{"formula": "IrPtSi (110) surface", "sg": "F-43m, No. 216", "case": "8.0 Å film", "xc": "HSE", "average DOS within approximately ±0.2 eV of the Fermi level [states/eV per atom]": 0.384}
{"formula": "Au2Nb2Rh (010) surface", "sg": "Immm, No. 71", "case": "8.0 Å film", "xc": "HISS+SOC", "average DOS within approximately ±0.2 eV of the Fermi level [states/eV per atom]": 0.613}
{"formula": "Ag2FeLa5", "case": "(010) slab, about 12 Å thick (on the ordered crystal's own axes), with Y for the outermost La", "xc": "HSE", "average DOS within approximately ±0.2 eV of the Fermi level [states/eV per atom]": 0.778}
{"formula": "B3Nb2 (001) surface", "sg": "Cmcm, No. 63", "case": "9.3 Å film", "xc": "HSE", "average DOS within approximately ±0.2 eV of the Fermi level [states/eV per atom]": 0.230}
{"formula": "AgCa2In (100) surface", "sg": "Pmma, No. 51", "case": "10.5 Å film", "xc": "r²SCAN", "remark": "doubtful", "average DOS within approximately ±0.2 eV of the Fermi level [states/eV per atom]": 0.665}
{"formula": "CoMg4", "sg": "C2/c, No. 15", "xc": "HISS", "average DOS within approximately ±0.2 eV of the Fermi level [states/eV per atom]": 0.310, "spin polarization ratio near the Fermi energy [%]": -9.85, "highest spin magnetic moment among all atomic sites [μB]": 1.841}
{"formula": "Cu3Ir (11-20) surface", "sg": "R-3m, No. 166", "case": "5.2 Å film", "xc": "GGA-PBEsol", "remark": "doubtful", "average DOS within approximately ±0.2 eV of the Fermi level [states/eV per atom]": 0.856}
{"formula": "Ru2SiTi (110) surface", "sg": "Fm-3m, No. 225", "case": "14.7 Å film", "xc": "GGA-PBEsol", "average DOS within approximately ±0.2 eV of the Fermi level [states/eV per atom]": 0.310}
{"formula": "C2V3 (010) surface", "sg": "Cmcm, No. 63", "case": "9.3 Å film", "xc": "GGA-PBEsol", "average DOS within approximately ±0.2 eV of the Fermi level [states/eV per atom]": 0.684}
{"formula": "Al2As2GaP (001) surface", "sg": "Immm, No. 71", "case": "5.7 Å film", "xc": "GGA-PBEsol", "average DOS within approximately ±0.2 eV of the Fermi level [states/eV per atom]": 0.514}
{"formula": "AgSeY2 (001) surface", "sg": "Cmcm, No. 63", "case": "8.3 Å film", "xc": "HISS", "average DOS within approximately ±0.2 eV of the Fermi level [states/eV per atom]": 0.526}
{"formula": "TiAg", "case": "(101) film, about 14 Å thick", "xc": "HSE", "average DOS within approximately ±0.2 eV of the Fermi level [states/eV per atom]": 0.421}
{"formula": "CoMn2Zn", "sg": "F-43m, No. 216", "xc": "DFT-LDA", "average DOS within approximately ±0.2 eV of the Fermi level [states/eV per atom]": 0.817, "average Fermi velocity [10⁵ m/s]": 1.518, "spin polarization ratio near the Fermi energy [%]": 27.99, "highest spin magnetic moment among all atomic sites [μB]": 3.171}
{"formula": "InRh5Ta4 (110) surface", "sg": "P4/mmm, No. 123", "case": "4.1 Å film", "xc": "GGA-PBEsol", "average DOS within approximately ±0.2 eV of the Fermi level [states/eV per atom]": 0.827}
{"formula": "Mn2NiPt6 (001) surface", "sg": "Fmmm, No. 69", "case": "11.6 Å film", "xc": "r²SCAN", "remark": "not the ground state", "average DOS within approximately ±0.2 eV of the Fermi level [states/eV per atom]": 0.758, "spin polarization ratio near the Fermi energy [%]": -7.12, "highest spin magnetic moment among all atomic sites [μB]": 4.276}
{"formula": "HfRh3Zr2", "case": "(001) slab, about 15 Å thick (on the ordered crystal's own axes), with Ir for the outermost Rh", "xc": "GGA-PBEsol", "average DOS within approximately ±0.2 eV of the Fermi level [states/eV per atom]": 0.489}
{"formula": "Mg2AuAg", "sg": "Fm-3m", "case": "(110) surface, 18.5 Å film", "xc": "MS-PBEl", "average DOS within approximately ±0.2 eV of the Fermi level [states/eV per atom]": 0.297}
{"formula": "Ga3Y2Zn (11-20) surface", "sg": "P3m1, No. 156", "case": "4.3 Å film", "xc": "r²SCAN", "average DOS within approximately ±0.2 eV of the Fermi level [states/eV per atom]": 0.609}
{"formula": "Ru5Sc6Sn (001) surface", "sg": "Immm, No. 71", "case": "13.5 Å film", "xc": "GGA-PBEsol", "average DOS within approximately ±0.2 eV of the Fermi level [states/eV per atom]": 0.734}
{"formula": "As2In2Mg", "case": "(10-10) slab, about 10 Å thick (on the ordered crystal's own axes)", "xc": "WC", "remark": "doubtful", "average DOS within approximately ±0.2 eV of the Fermi level [states/eV per atom]": 0.603}
{"formula": "Co2MoTi3 (101) surface", "sg": "P4/mmm, No. 123", "case": "8.6 Å film", "xc": "DFT-LDA", "average DOS within approximately ±0.2 eV of the Fermi level [states/eV per atom]": 1.117}
{"formula": "La4Sn3Y (101) surface", "sg": "I4/mcm, No. 140", "case": "11.1 Å film", "xc": "TASK", "average DOS within approximately ±0.2 eV of the Fermi level [states/eV per atom]": 0.694}
{"formula": "Ag2BPd6 (111) surface", "sg": "Fm-3m, No. 225", "case": "9.3 Å film", "xc": "r²SCAN+SOC", "average DOS within approximately ±0.2 eV of the Fermi level [states/eV per atom]": 0.354}
{"formula": "Pd2NiTe2", "sg": "Ibam", "case": "(010) surface, 5.6 Å film", "xc": "GGA-PBEsol", "average DOS within approximately ±0.2 eV of the Fermi level [states/eV per atom]": 0.564}
{"formula": "NbPd2 (010) surface", "sg": "Immm, No. 71", "case": "7.8 Å film", "xc": "GGA-PBEsol", "average DOS within approximately ±0.2 eV of the Fermi level [states/eV per atom]": 0.871}
{"formula": "MoV3 (010) surface", "sg": "Cmcm, No. 63", "case": "16.8 Å film", "xc": "GGA-PBEsol", "average DOS within approximately ±0.2 eV of the Fermi level [states/eV per atom]": 1.345}
{"formula": "BaGe2Rh2", "sg": "I4/mmm, No. 139", "xc": "r²SCAN", "average DOS within approximately ±0.2 eV of the Fermi level [states/eV per atom]": 0.245}
{"formula": "As4B2In3P", "sg": "Imm2, No. 44", "xc": "GGA-PBEsol", "average DOS within approximately ±0.2 eV of the Fermi level [states/eV per atom]": 0.083, "Hill shear modulus [GPa]": 33.77, "aggregate Young's modulus Y (VRH) [GPa]": 88.47, "polycrystalline Poisson's ratio ν (Hill average)": 0.310, "Vickers hardness (empirical model) [GPa]": 5.100, "longitudinal sound velocity vl (polycrystalline) [km s⁻¹]": 4.719}
{"formula": "Ge6NiY2 (010) surface", "sg": "Amm2, No. 38", "case": "4.0 Å film", "xc": "HSE", "average DOS within approximately ±0.2 eV of the Fermi level [states/eV per atom]": 0.411}
{"formula": "MgPt2SnSr (100) surface", "sg": "I-4m2, No. 119", "case": "4.3 Å film", "xc": "TM", "remark": "doubtful", "average DOS within approximately ±0.2 eV of the Fermi level [states/eV per atom]": 0.717}
{"formula": "CHf2NZr2 (100) surface", "sg": "Cmmm, No. 65", "case": "15.1 Å film", "xc": "optB88-vdW", "average DOS within approximately ±0.2 eV of the Fermi level [states/eV per atom]": 0.640}
{"formula": "FeTa2V (110) surface", "sg": "Fm-3m, No. 225", "case": "8.7 Å film", "xc": "HISS", "average DOS within approximately ±0.2 eV of the Fermi level [states/eV per atom]": 0.558}